Calculated properties

an isolated pair of neutral Se and Lu atoms, lowest electronic state found, spin-unrestricted | scalar-relativistic r²SCAN | spin-squared expectation value ⟨S²⟩ at 0.35 Å: 0.76 | spin-squared expectation value ⟨S²⟩ at 0.4 Å: 0.76 | spin-squared expectation value ⟨S²⟩ at 0.45 Å: 0.75 | spin-squared expectation value ⟨S²⟩ at 0.5 Å: 0.75 | spin-squared expectation value ⟨S²⟩ at 0.6 Å: 0.75 | spin-squared expectation value ⟨S²⟩ at 0.7 Å: 0.75
yttrium–thallium neutral-atom pair in isolation, spin treatment: unrestricted, state: lowest found | scalar-relativistic r²SCAN | spin-squared expectation value ⟨S²⟩ at 2.4 Å: 2.49 | spin-squared expectation value ⟨S²⟩ at 2.6 Å: 2.44
silicon–nickel neutral-atom pair in isolation, spin treatment: unrestricted, state: lowest found | scalar-relativistic r²SCAN | spin-squared expectation value ⟨S²⟩ at 0.2 Å: 0.00 | spin-squared expectation value ⟨S²⟩ at 0.25 Å: 2.01 | spin-squared expectation value ⟨S²⟩ at 0.3 Å: 2.01 | spin-squared expectation value ⟨S²⟩ at 0.35 Å: 2.01 | spin-squared expectation value ⟨S²⟩ at 0.4 Å: 2.00 | spin-squared expectation value ⟨S²⟩ at 0.45 Å: 2.01
calcium–rubidium neutral-atom pair in isolation, spin treatment: unrestricted, state: lowest found | scalar-relativistic r²SCAN | spin-squared expectation value ⟨S²⟩ at 0.25 Å: 0.77 | spin-squared expectation value ⟨S²⟩ at 0.3 Å: 0.79 | spin-squared expectation value ⟨S²⟩ at 0.35 Å: 0.81 | spin-squared expectation value ⟨S²⟩ at 0.4 Å: 0.75 | spin-squared expectation value ⟨S²⟩ at 0.45 Å: 0.75 | spin-squared expectation value ⟨S²⟩ at 0.5 Å: 0.75
an isolated pair of neutral Rb and Ba atoms, lowest electronic state found, spin-unrestricted | scalar-relativistic r²SCAN | spin-squared expectation value ⟨S²⟩ at 3.75 Å: 1.03 | spin-squared expectation value ⟨S²⟩ at 4 Å: 0.77
an isolated pair of neutral C and Ca atoms, lowest electronic state found, spin-unrestricted | scalar-relativistic r²SCAN | spin-squared expectation value ⟨S²⟩ at 0.1 Å: 2.00 | spin-squared expectation value ⟨S²⟩ at 0.125 Å: 2.00 | spin-squared expectation value ⟨S²⟩ at 0.15 Å: 0.73 | spin-squared expectation value ⟨S²⟩ at 0.2 Å: 0.56 | spin-squared expectation value ⟨S²⟩ at 0.25 Å: 0.53 | spin-squared expectation value ⟨S²⟩ at 0.3 Å: 0.47
helium–oxygen neutral-atom pair in isolation, spin treatment: unrestricted, state: lowest found | scalar-relativistic r²SCAN | spin-squared expectation value ⟨S²⟩ at 0.25 Å: 0.00 | spin-squared expectation value ⟨S²⟩ at 0.3 Å: 0.00 | spin-squared expectation value ⟨S²⟩ at 0.35 Å: 0.00 | spin-squared expectation value ⟨S²⟩ at 0.4 Å: 0.00 | spin-squared expectation value ⟨S²⟩ at 0.45 Å: 0.00 | spin-squared expectation value ⟨S²⟩ at 0.5 Å: 0.00
sulfur–palladium neutral-atom pair in isolation, spin treatment: unrestricted, state: lowest found | scalar-relativistic r²SCAN | spin-squared expectation value ⟨S²⟩ at 2 Å: 2.01
potassium–indium neutral-atom pair in isolation, spin treatment: unrestricted, state: lowest found | scalar-relativistic r²SCAN | spin-squared expectation value ⟨S²⟩ at 0.25 Å: 0.00 | spin-squared expectation value ⟨S²⟩ at 0.3 Å: 0.00 | spin-squared expectation value ⟨S²⟩ at 0.35 Å: 0.00 | spin-squared expectation value ⟨S²⟩ at 0.4 Å: 0.00 | spin-squared expectation value ⟨S²⟩ at 0.45 Å: 2.01 | spin-squared expectation value ⟨S²⟩ at 0.5 Å: 6.01
boron–cadmium neutral-atom pair in isolation, spin treatment: unrestricted, state: lowest found | scalar-relativistic r²SCAN | spin-squared expectation value ⟨S²⟩ at 0.9 Å: 3.75 | spin-squared expectation value ⟨S²⟩ at 1 Å: 3.75 | spin-squared expectation value ⟨S²⟩ at 1.1 Å: 3.76 | spin-squared expectation value ⟨S²⟩ at 1.2 Å: 3.76 | spin-squared expectation value ⟨S²⟩ at 1.3 Å: 3.77 | spin-squared expectation value ⟨S²⟩ at 1.4 Å: 3.77
nitrogen–niobium neutral-atom pair in isolation, spin treatment: unrestricted, state: lowest found | scalar-relativistic r²SCAN | spin-squared expectation value ⟨S²⟩ at 0.45 Å: 2.00 | spin-squared expectation value ⟨S²⟩ at 0.5 Å: 2.00 | spin-squared expectation value ⟨S²⟩ at 0.6 Å: 2.00 | spin-squared expectation value ⟨S²⟩ at 0.7 Å: 2.00 | spin-squared expectation value ⟨S²⟩ at 0.8 Å: 1.01 | spin-squared expectation value ⟨S²⟩ at 0.9 Å: 1.00
an isolated pair of neutral Li and Ag atoms, lowest electronic state found, spin-unrestricted | scalar-relativistic r²SCAN | spin-squared expectation value ⟨S²⟩ at 1.4 Å: 0.00 | spin-squared expectation value ⟨S²⟩ at 1.5 Å: 0.00 | spin-squared expectation value ⟨S²⟩ at 1.6 Å: 0.00 | spin-squared expectation value ⟨S²⟩ at 1.8 Å: 0.00 | spin-squared expectation value ⟨S²⟩ at 2 Å: 0.00